Within the learned potential PET-MAD, at its own relaxed structure and not DFT's, orthorhombic K₂TiTe₂Se (No. 36) is found to have an equilibrium volume predicted by a machine-learned interatomic potential of 36.00 Å³/atom, a formation energy ΔEf with structures relaxed and evaluated by a machine-learned interatomic potential of -1.224 eV/atom and a ML-potential decomposition energy (negative if stable, all structures relaxed with the same potential) of 26 meV/atom.